DFT results

Task: estimate the HSE06 ΔSCF on r2SCAN geometries result for an O atom (neighbours Ga at 1.94 Å (which has 4 O), Zn at 1.98 Å (5 O), In at 2.16 Å (6 O), In at 2.17 Å (6 O); 2.43 Å from the defect) at interstitial H (charge -1; as H on metal; nearest metals Ga at 1.6 Å, Zn at 1.8 Å, Ga at 2.9 Å, In at 3.0 Å and Ga at 3.2 Å) in amorphous InGaZnO4 (remark: not checked against measurements; a learned potential made the glass; usually not the lowest form at this charge; without the cell's charged background, about 0.2 eV higher per unit of positive charge).
Answer: O 1s BE shift vs. mean O BE of the defect-free film -0.11 eV